Calculated properties

## Sr2RhHfO6 [Fm-3m]
r2SCAN results
Curie point Tc: 227 K
mean-field critical temperature: 314 K
Curie–Weiss temperature: 314 K
spin stiffness D: 528 meV Å²
micromagnetic exchange constant: 1.6 pJ/m

## Ba3Lu2OsO9 [P-3m1]
r2SCAN results
Curie point Tc: 83 K
mean-field critical temperature: 155 K
Curie–Weiss temperature: 155 K

## LaCoZn2Ga [P4/mmm]
r2SCAN results
Curie point Tc: 84 K
width of the magnon spectrum: 111 meV

## BaMn2O(PO4)2 [C2]
r2SCAN+U results
Curie point Tc: 4.4 K

## RuPd7Pt4 [P-3m1]
r2SCAN results
Curie point Tc: 182 K
mean-field critical temperature: 255 K

## CrSnSeF2 [P4/mmm]
r2SCAN results
Curie point Tc: 289 K
mean-field critical temperature: 379 K
Curie–Weiss temperature: 379 K
width of the magnon spectrum: 81 meV
spin stiffness D: 212 meV Å²
micromagnetic exchange constant: 3.8 pJ/m

## ordered Zr0.25Ti0.75Fe [P4/mmm]
r2SCAN results
Curie point Tc: 1140 K
mean-field critical temperature: 1380 K
Curie–Weiss temperature: 1380 K
width of the magnon spectrum: 612 meV

## SrEuCu2S2F2 [P4mm]
r2SCAN+U results
Curie point Tc: 1.7 K
mean-field critical temperature: 2.7 K
Curie–Weiss temperature: 2.7 K
width of the magnon spectrum: 0.28 meV
spin stiffness D: 0.50 meV Å²
micromagnetic exchange constant: 0.01 pJ/m

## Nb6MnSn [Pm-3]
r2SCAN results
Curie point Tc: 579 K
mean-field critical temperature: 681 K
Curie–Weiss temperature: 681 K
width of the magnon spectrum: 160 meV

## RbNa4Ag3F12 [Im-3]
r2SCAN results
Curie point Tc: 1.1 K
mean-field critical temperature: 1.3 K
Curie–Weiss temperature: 1.3 K
width of the magnon spectrum: 1.4 meV
spin stiffness D: 6.1 meV Å²
micromagnetic exchange constant: 0.02 pJ/m

## Sr4NiRuO8 [Cmmm]
r2SCAN results
Curie point Tc: 71 K
mean-field critical temperature: 170 K
Curie–Weiss temperature: 73 K
width of the magnon spectrum: 165 meV

## ScTiRh [P4/nmm]
r2SCAN results
Curie point Tc: 217 K
spin stiffness D: 290 meV Å²
micromagnetic exchange constant: 1.5 pJ/m